crystal & symmetry & case & method & m$_e$* [m_0] \\
\hline
B3 beryllium sulfide & - & +2% biaxial strain in the (001) plane & HSE06 & 0.36 \\
ScSbSe3 & P21/m & -0.8% biaxial strain in the (001) plane & HSE06+D3 & 0.57 \\